crystal  space group  case  method  shortest Sc–As bond length, q = 0 [Å]  Sc off-site displacement, q = 0 [Å]
InAl3As4  P-43m  Sc on Al's site, an ordered alloy  HSE06 hybrid DFT  2.60  0.01